DFT results

Q: What does r2SCAN with spin-orbit coupling, by independent particles and with the shift to HSE06's gap give for B10C10Cu4I5LiN10 [P1, #1] (gap: HSE06, wavelength: 589, thickness: 500) (remark: rough)?
A: The absorption coefficient at 589 nm with SOC is 6.38 per μm.